First-principles data

With ωB97M-V/SMD//B3LYP-D4, we obtain for the process H2O + Ge(OH)3(NHGeH3) → GeH3(NH2) + Ge(OH)4 in the aqueous phase (purely implicit solvation in pure water, undissociated molecules at 1 M) (remark: checked against only a few measurements) a change in Gibbs energy on reaction at 25 °C of -14.5 kJ mol⁻¹ and a ΔE_elec of reaction of -2.9 kJ mol⁻¹.
Calculations on the aqueous reaction H2O + H9N3O2Si3 (SMILES O[Si]1(O)N[SiH2]N[SiH2]N1) → Si(OH)3(NHSiH2NHSiH2NH2) (purely implicit solvation in pure water, undissociated molecules at 1 M) with PBE0-D3(BJ)/SMD//B3LYP-D4 (remark: checked against only a few measurements) yield a change in Gibbs energy on reaction at 25 °C of -30.7 kJ mol⁻¹.
Calculations on the aqueous reaction H2O + H8O7Si5 (SMILES O[Si]12O[SiH2]O[SiH](O[SiH2]O1)O[SiH2]O2) → H10O8Si5 (SMILES O[SiH2]O[SiH]1O[SiH2]O[Si](O)(O)O[SiH2]O1) (purely implicit solvation in pure water, undissociated molecules at 1 M) with PBE0-D3(BJ)/SMD//B3LYP-D4 (remark: checked against only a few measurements) yield a change in Gibbs energy on reaction at 25 °C of 15.2 kJ mol⁻¹.
Calculations on the H3PO4 + Si(OSiH3)3(NHSiH3) reaction leading to SiH3(NH2) + Si(OSiH3)3(OP(O)(OH)2) in an aqueous medium (purely implicit solvation in pure water, undissociated molecules at 1 M) with LC-ωPBE-D3(BJ)/SMD//B3LYP-D4 (remark: checked against only a few measurements) yield a change in Gibbs energy on reaction at 25 °C of -26.3 kJ mol⁻¹.
With ωB97M-V/SMD//B3LYP-D4, we obtain for the aqueous-phase conversion of H3PO4 and Zr(OH)3(OSi(OH)3) to Zr(OH)3(OP(O)(OH)2) and Si(OH)4 (purely implicit solvation in pure water, undissociated molecules at 1 M) (remark: checked against only a few measurements) a change in Gibbs energy on reaction at 25 °C of -10.5 kJ mol⁻¹ and a ΔE_elec of reaction of -19.7 kJ mol⁻¹.
Calculations on the process HF + Ge(OH)3(NH2) → NH3 + GeF(OH)3 in the aqueous phase (purely implicit solvation in pure water, undissociated molecules at 1 M) with DLPNO-CCSD(T)/CBS//B3LYP-D4 plus ωB97M-V/SMD solvation (remark: checked against only a few measurements; the continuum hydrates HF too weakly) yield a change in Gibbs energy on reaction at 25 °C of -39.9 kJ mol⁻¹.
With ωB97M-V/SMD//B3LYP-D4, we obtain for the process CH3C(O)OOH + SiH3(GeH3) → CH3COOH + GeH2(OH)(SiH3) in the aqueous phase (purely implicit solvation in pure water, undissociated molecules at 1 M) (remark: checked against only a few measurements) a change in Gibbs energy on reaction at 25 °C of -354.8 kJ mol⁻¹ and a ΔE_elec of reaction of -362.2 kJ mol⁻¹.
Calculations on the formation of InF(OH)(OOH)(H2O) and In(OH)3(H2O) from H2O2 and In(OH)2(OInF(OH)(H2O))(H2O) in aqueous solution (purely implicit solvation in pure water, undissociated molecules at 1 M) with r2SCAN-D4/SMD//B3LYP-D4 (remark: checked against only a few measurements) yield a change in Gibbs energy on reaction at 25 °C of 50.7 kJ mol⁻¹.
With ωB97M-V/SMD//B3LYP-D4, we obtain for the H3PO4 + GeCl(OH)3 reaction leading to HCl + P(O)(OH)2(OGe(OH)3) in an aqueous medium (purely implicit solvation in pure water, undissociated molecules at 1 M) (remark: checked against only a few measurements) a change in Gibbs energy on reaction at 25 °C of 32.5 kJ mol⁻¹ and a ΔE_elec of reaction of 26.2 kJ mol⁻¹.
Calculations on the aqueous reaction H2O2 + Si(OH)3(OSiF(OH)2) → SiF(OH)2(OOH) + Si(OH)4 (undissociated molecules at 1 mol/L in pure water, no explicit solvent) with ωB97M-V/C-PCM//B3LYP-D4 (remark: checked against only a few measurements) yield a change in Gibbs energy on reaction at 25 °C of 32.4 kJ mol⁻¹.
Calculations on the process CH3C(O)OOH + SiHF3 → CH3COOH + SiF3(OH) in the aqueous phase (purely implicit solvation in pure water, undissociated molecules at 1 M) with PBE0-D3(BJ)/SMD//B3LYP-D4 (remark: checked against only a few measurements) yield a change in Gibbs energy on reaction at 25 °C of -438.4 kJ mol⁻¹.
With PBE0-D3(BJ)/SMD//B3LYP-D4, we obtain for the aqueous reaction CH3C(O)OOH + SiH(GeH3)(SiH3)2 → CH3COOH + SiH(GeH3)(SiH3)(OSiH3) (undissociated molecules at 1 mol/L in pure water, no explicit solvent) (remark: checked against only a few measurements) a change in Gibbs energy on reaction at 25 °C of -454.1 kJ mol⁻¹.